First-principles data

Task: estimate the PBE result for InVC2 (P3m1) (+1% uniaxial strain parallel to [0001]) (remark: doubtful).
Answer: density of states within about 0.2 eV of the Fermi level 0.346 states/eV per atom